1. CsPb2Ta3O10 [P4/mmm]: HSE06 net magnetic moment 0.00 μB/atom
2. Li2Th3Si3H [P-62m]: r2SCAN net magnetic moment 0.12 μB/atom
3. Al2UO6 [P-31m]: r2SCAN net magnetic moment 0.00 μB/atom
4. ordered Mg0.5Zn0.5Ga2N2 [P-3m1]: HSE06 net magnetic moment 0.00 μB/atom